First-principles data

Calculations on B substituting for C (B_C) in 3C-SiC (F-43m, No. 216) (charge state -1) with PBEsol yield a distance between B and its 4 nearest Si neighbours of 1.91 Å and a stretching force constant between boron and each of its 4 nearest silicon atoms of 13.4 eV/Å².